Computed values

compound, symmetry, case, method, remark, surface energy [J/m^2]
V2(CN2)N2, #36, (111) slab, r2SCAN meta-GGA, -, 0.72
CaSc2O4, #227, (100) slab, r2SCAN meta-GGA, -, 1.02
Mg3MoN4, P-6m2, (10-14) surface, r2SCAN meta-GGA, may be polar, 1.28
CdZn2TeSe2, #9, (33-1) slab, r2SCAN+rVV10, -, 0.41